According to PET-OMat-S (machine-learned potential), Co substituting for Cu in ScCuHfSe4 (Imma, no. 74) (1 in 4) has a substitution energy of 1.01 eV.
According to DFT (PBEsol), Ni substituting for Pd (4-fold site) in Sc2IrPd3Si4 (C222, no. 21) (1 in 9) has a substitution energy of 0.02 eV.
According to r2SCAN meta-GGA, Nb substituting for Pt in L12 Pt3Ag (Pm-3m) (1 in 24) has a substitution energy of -2.11 eV.
At the BLYP level, P substituting for S in MoCS (Cmc2_1, no. 36) (1 in 12) (remark: doubtful: it includes the strain energy of another functional's geometry) shows a substitution energy of -0.47 eV.
According to r2SCAN meta-GGA, Sn substituting for Mg in Mg2LaPt2 (P2/m, no. 10) (1 in 12) has a substitution energy of -0.05 eV.
At the r2SCAN meta-GGA level, N substituting for O (site 2 of 4) in Sc2ZnO4 (R3m, no. 160) (1 in 16) shows a substitution energy of 5.73 eV.
According to optPBE-vdW, Sc substituting for Cd in CdAs2 (cadmium diarsenide) (I4_122, no. 98) (1 in 8) (remark: doubtful: it includes the strain energy of another functional's geometry) has a substitution energy of -0.92 eV.
According to r2SCAN meta-GGA, Na substituting for Ti in gamma-TiAl (P4/mmm) (1 in 16) has a substitution energy of 2.30 eV.